bare TiN(100), reaction [CH3O3S]* + Ru(tmm)(CO)3 → [CH3O3S]Ru(tmm)(CO)2* + CO (Ru(tmm)(CO)3 = tricarbonyl(trimethylenemethane)ruthenium) at a full inhibitor layer of methanesulfonic acid (bound by MeSO3H → CH3SO3* + ½ H2; 5.6 per nm²), 1.78 nm² cell, gas at 10 Pa
functional: transition-state theory on r2SCAN+rVV10
remark: not checked against measurements; with estimated vibrations
lg(k<sub>rev</sub>/s⁻¹), T = 250 °C: 8.0
Arrhenius activation energy for desorption of the gaseous product at 250 °C: 0.18 eV
log10 of the prefactor of desorption of the gaseous product in s⁻¹ at 250 °C: 14.0
decadic logarithm of the rate constant for release of the gaseous product from the surface in s⁻¹ at 250 °C: 12.3
log10 of the reactive sticking coefficient at 250 °C: -20.8

amorphous HfO<sub>2</sub> surface bearing 6.7 OH groups per nm², reaction O-H* + Hf(NMe2)4 → O-Hf(NMe2)3* + HNMe2 (Hf(NMe2)4 = tetrakis(dimethylamido)hafnium) at a full inhibitor layer of butanoic acid (bound by nPrCOOH + OH* → C4H7O2* + H2O; 5.0 per nm²), less one molecule per cell,, 1.19 nm² periodic slab, gas held at 10 Pa
functional: transition-state theory on rev-vdW-DF2//r2SCAN+rVV10
remark: not checked against measurements; a surface atom is drawn up, over an unknown barrier; an unconfirmed saddle; one patch of a glass that a learned potential made; the top may be a constrained point on the way into the layer; with estimated vibrations
Arrhenius activation energy of the reaction from the adsorbed state at 250 °C: 1.31 eV
log10 k<sub>fwd</sub> (k<sub>fwd</sub> in s⁻¹, adsorbed reactant) at 250 °C: -3.4
lg(k<sub>rev</sub>/s⁻¹), T = 250 °C: 6.2
log10 of the reactive sticking coefficient at 250 °C: -16.7

amorphous Al<sub>2</sub>O<sub>3</sub> surface bearing 7.2 OH groups per nm², reaction O-H* + SiMe3(NMe2) → O-SiMe3* + HNMe2 (SiMe3(NMe2) = (dimethylamino)trimethylsilane), 1.11 nm² periodic slab, gas held at 10 Pa
functional: transition-state theory on optB88-vdW//r2SCAN+rVV10
remark: not checked against measurements; one patch of a glass that a learned potential made; the slab has a lower form
Arrhenius activation energy for desorption of the gaseous product at 250 °C: 0.82 eV
decadic logarithm of the rate constant for release of the gaseous product from the surface in s⁻¹ at 250 °C: 9.4

bare W(110), H2 adsorbed on a full inhibitor layer of butyl(dimethylamino)dimethylsilane (bound by SiMe2(nBu)(NMe2) → SiC8H20N* + ½ H2; 2.0 per nm²), 1.48 nm² cell
functional: RPBE//r2SCAN+rVV10
remark: r2SCAN+rVV10 missed its lab check on layers' densities and losses
adsorption energy for molecular (undissociated) adsorption, negative if favourable: -0.26 eV

amorphous Si<sub>3</sub>N<sub>4</sub> film surface with NH<sub>2</sub> and NH site densities of 4.3 and 4.3 nm⁻², respectively, reaction N-H* + Hf(NMe2)4 → N-Hf(NMe2)3* + HNMe2 (Hf(NMe2)4 = tetrakis(dimethylamido)hafnium) at a full inhibitor layer of pinacolborane (bound by HBpin + H* → BC6H12O2* + H2; 1.7 per nm²), less one molecule per cell,, in-plane cell area 1.16 nm²
functional: r2SCAN+rVV10
remark: not checked against measurements; its edge-sharing tetrahedra may be unusually reactive; one patch of a glass that a learned potential made; the slab has a lower form
E<sub>TS</sub> relative to the separated reactants: -1.08 eV
inhibitor-induced shift in transition-state energy (inhibited minus uninhibited surface, each at its best site): -0.17 eV
ΔE<sub>rxn</sub> (separated reactants → adsorbed products): -1.21 eV
E(separated products) − E(separated reactants): -0.57 eV

clean (0001) facet of Ru, reaction Ru(tmm)(CO)3 → C7H5O3Ru* + H* (by C-H scission; Ru(tmm)(CO)3 = tricarbonyl(trimethylenemethane)ruthenium) at a full inhibitor layer of p-toluidine (bound by toluidine → C7H8N* + ½ H2; 1.9 per nm²), in-plane cell area 1.57 nm²
functional: r2SCAN+rVV10
remark: not checked against measurements; no path to this product was searched; the inhibitors move aside, over an unknown barrier
ΔE<sub>rxn</sub> (separated reactants → adsorbed products): -2.06 eV

amorphous SiO<sub>2</sub> surface bearing 4.1 OH groups per nm², reaction O-[C3H9Si]* + Mn(iPr-amd)2 → O-Mn(iPr-amd)* + [C3H9Si]iPr-amd (Mn(iPr-amd)2 = bis(N,N'-diisopropylacetamidinato)manganese) at a full inhibitor layer of (dimethylamino)trimethylsilane (bound by SiMe3(NMe2) + H* → SiC3H9* + C2H7N; 2.8 per nm²), in-plane cell area 1.45 nm²
functional: ωB97M-V//r2SCAN+rVV10
remark: not checked against measurements; one patch of a glass that a learned potential made; the slab has a lower form
ΔE<sub>rxn</sub> (separated reactants → adsorbed products): 0.67 eV
E(separated products) − E(separated reactants): 0.56 eV

clean (111) facet of Cu, reaction HfCp(NMe2)3 → C11H22HfN3* + H* (by C-H scission; HfCp(NMe2)3 = (cyclopentadienyl)tris(dimethylamido)hafnium) at a full inhibitor layer of butanoic acid (bound by nPrCOOH → C4H7O2* + ½ H2; 6.1 per nm²), 1.48 nm² periodic slab, gas held at 10 Pa
functional: transition-state theory on optB88-vdW//r2SCAN+rVV10
remark: not checked against measurements; a surface atom is drawn up, over an unknown barrier; from a constrained structure, not a true saddle; the final products' energy is unknown; the inhibitors move aside, over an unknown barrier; with estimated vibrations
log10 of the net rate per site in s⁻¹ at 150 °C, for this reaction in the absence of competing ones: -33.5
log10 of the net rate per site in s⁻¹ at 250 °C, for this reaction in the absence of competing ones: -27.6
log10 of the net rate per site in s⁻¹ at 350 °C, for this reaction in the absence of competing ones: -23.6